formula  symmetry  case  theory  remark  E_f [eV]
AuPd₂Ca₃  Cmmm, no. 65  neutral Au vacancy, 24-atom simulation cell, with respect to the elemental phases  TM  doubtful: it includes the strain energy of another functional's geometry  1.34